CuScO2 with 10^20.7 magnesium dopant atoms per cubic centimetre, synthesized at 1100 °C with the anion share set to 0.75 and the copper share to 1
functional: HSE06 defect energies in mass-action equilibrium
remark: in holes, at the solubility limit
doping limit in cm⁻³ (log10): 19.34

Ge, doped with 10^20.11 cm⁻³ Ga, grown at 720 °C
functional: HSE (25% exact exchange in Si, 33% in Ge) defect energies with mass action
remark: in holes, at the solubility limit
doping limit in cm⁻³ (log10): 20.57

CuAlO2 with 10^19.85 magnesium dopant atoms per cubic centimetre, synthesized at 1080 °C with the anion share set to 0.85 and the copper share to 0
functional: our DFT code (r2SCAN)
remark: in holes, at the solubility limit
doping limit in cm⁻³ (log10): 20.65

BAs with 10% BP, doped with 10^18.75 cm⁻³ Be, grown at 900 °C with anion share 0.25 and 10^−3 bar of hydrogen, annealed at 575 °C
functional: VASP (PBEsol with hybrid band edges)
remark: in holes, at the solubility limit
doping limit in cm⁻³ (log10): 19.15

4H-SiC grown at T = 2200 °C with anion share 0.9 and doped with Al to 10^20.7 cm^-3
functional: our DFT code (r2SCAN)
remark: in holes, at the solubility limit
doping limit in cm⁻³ (log10): 20.64

WSe2, doped with 10^19 cm⁻³ Nb, grown at 1000 °C with anion share 0.7
functional: VASP (PBEsol with hybrid band edges)
remark: in holes, at the solubility limit
doping limit in cm⁻³ (log10): 20.78

InP:Be ([Be] = 10^18.35 cm⁻³, growth temperature 1000 °C, anion share 0.7)
functional: our DFT code (r2SCAN)
remark: in holes, at the solubility limit
doping limit in cm⁻³ (log10): 18.54

crystal of GaP with magnesium doping of 10^15.4 per cm³, thermally annealed at 500 °C following 1000 °C growth at anion share 0.2 under hydrogen at 10^−2 bar
functional: VASP (PBEsol)
remark: in holes, at the solubility limit
doping limit in cm⁻³ (log10): 19.09

silicon doped with 10^20.16 gallium atoms/cm³ and 10^20.1 tin atoms/cm³ at a growth temperature of 1200 °C
functional: HSE (25% exact exchange in Si, 33% in Ge) defect energies in mass action
remark: in holes, at the solubility limit
doping limit in cm⁻³ (log10): 20.06

WS2:Nb ([Nb] = 10^20.3 cm⁻³, growth temperature 1100 °C, anion share 0.9)
functional: VASP (PBEsol)
remark: in holes, at the solubility limit
doping limit in cm⁻³ (log10): 20.97

solid solution of 50% Si in Ge grown at 750 °C and containing 10^17.9 Ga dopant atoms per cm³
functional: VASP (PBEsol with hybrid band edges)
remark: in holes, at the solubility limit
doping limit in cm⁻³ (log10): 19.98

ZnTe with 1% CdTe, doped with 10^17.4 cm⁻³ As, grown at 950 °C with anion share 0.5
functional: our DFT code (r2SCAN)
remark: in holes, at the solubility limit
doping limit in cm⁻³ (log10): 20.16

zinc-doped AlSb containing 50 mol% GaSb, with a dopant concentration of 10^17.6 cm⁻³, grown at 500 °C and anion share 0.27
functional: HSE (33% exact exchange) defect and phase energies with PBEsol corrections in mass action
remark: in holes, at the solubility limit
doping limit in cm⁻³ (log10): 19.59

MoTe2, doped with 10^20.1 cm⁻³ Sb, grown at 800 °C with anion share 0
functional: VASP (PBEsol with hybrid band edges)
remark: in holes, at the solubility limit
doping limit in cm⁻³ (log10): 18.19

GaSb, doped with 10^16.5 cm⁻³ Be, grown at 700 °C with anion share 0.5
functional: VASP (PBEsol)
remark: in holes, at the solubility limit
doping limit in cm⁻³ (log10): 20.40

AlAs:Cd ([Cd] = 10^19 cm⁻³, growth temperature 400 °C, anion share 1)
functional: our DFT code (r2SCAN)
remark: in holes, at the solubility limit
doping limit in cm⁻³ (log10): 16.82

SnSe:Na ([Na] = 10^18.85 cm⁻³, growth temperature 700 °C, anion share 1)
functional: VASP (PBEsol with hybrid band edges)
remark: in holes, at the solubility limit
doping limit in cm⁻³ (log10): 20.44

SnS:Ag ([Ag] = 10^15 cm⁻³, growth temperature 700 °C, anion share 1)
functional: VASP (PBEsol with hybrid band edges)
remark: in holes, at the solubility limit
doping limit in cm⁻³ (log10): 20.00

GaSb, doped with 10^20.37 cm⁻³ Zn, grown at 700 °C with anion share 0.8 and 10^−1 bar of hydrogen, annealed at 400 °C
functional: HSE (33% exact exchange) defect energies in mass action
remark: in holes, at the solubility limit
doping limit in cm⁻³ (log10): 20.53

ZnTe, doped with 10^15.87 cm⁻³ Li, grown at 1000 °C with anion share 0.45
functional: VASP (PBEsol)
remark: in holes, at the solubility limit
doping limit in cm⁻³ (log10): 19.98

Ga- and Sn-doped GeSi (50% Si, [Ga] = 10^19.85 cm⁻³, [Sn] = 10^20 cm⁻³) grown at 900 °C
functional: VASP (PBEsol with hybrid band edges)
remark: in holes, at the solubility limit
doping limit in cm⁻³ (log10): 20.23

650 °C-annealed MoTe2 with a MoSe2 content of 10% and niobium doping of 10^20.2 cm⁻³ (growth conditions: 800 °C, anion share 0.6, 10^−0.5 bar hydrogen)
functional: HSE06 defect energies with mass action
remark: in holes, at the solubility limit
doping limit in cm⁻³ (log10): 21.06

MoS2:Nb ([Nb] = 10^20.3 cm⁻³, growth temperature 700 °C, anion share 0.85)
functional: our DFT code (r2SCAN)
remark: in holes, at the solubility limit
doping limit in cm⁻³ (log10): 20.63

CdTe:P ([P] = 10^16.8 cm⁻³, growth temperature 410 °C, anion share 0.42)
functional: HSE (33% exact exchange) defect energies in mass action
remark: in holes, at the solubility limit
doping limit in cm⁻³ (log10): 15.92

GaAs with 50% GaSb, doped with 10^18.17 cm⁻³ Zn, grown at 600 °C with anion share 0.6 and 10^−1 bar of hydrogen, annealed at 400 °C
functional: VASP (PBEsol with hybrid band edges)
remark: in holes, at the solubility limit
doping limit in cm⁻³ (log10): 20.00

phosphorus-doped ZnTe containing 5 mol% CdTe, with a dopant concentration of 10^19.3 cm⁻³, grown at 1000 °C and anion share 0.2
functional: VASP (PBEsol)
remark: in holes, at the solubility limit
doping limit in cm⁻³ (log10): 20.32

solid solution of 45% Ge in Si grown at 600 °C and containing 10^20 Ga dopant atoms per cm³
functional: HSE (25% exact exchange in Si, 33% in Ge) defect energies with mass action
remark: in holes, at the solubility limit
doping limit in cm⁻³ (log10): 19.62

CuGaSe2 with 10^19 beryllium dopant atoms per cubic centimetre, synthesized at 490 °C with the anion share set to 1 and the copper share to 1
functional: VASP (PBEsol with hybrid band edges)
remark: in holes, at the solubility limit
doping limit in cm⁻³ (log10): 16.93

MoTe2:Nb ([Nb] = 10^19.3 cm⁻³, growth temperature 800 °C, anion share 0.3)
functional: HSE06 defect energies with mass action
remark: in holes, at the solubility limit
doping limit in cm⁻³ (log10): 21.03

sodium-doped SnS containing 50 mol% SnSe, with a dopant concentration of 10^19.1 cm⁻³, grown at 450 °C and anion share 1
functional: our DFT code (r2SCAN)
remark: in holes, at the solubility limit
doping limit in cm⁻³ (log10): 20.35

zinc-doped GaSb containing 12 mol% AlSb, with a dopant concentration of 10^18.5 cm⁻³, grown at 700 °C and anion share 1
functional: VASP (PBEsol with hybrid band edges)
remark: in holes, at the solubility limit
doping limit in cm⁻³ (log10): 20.44

1100 °C-grown diamond (C) B-doped to 10^17.4 cm⁻³
functional: VASP (PBEsol)
remark: in holes, at the solubility limit
doping limit in cm⁻³ (log10): 18.28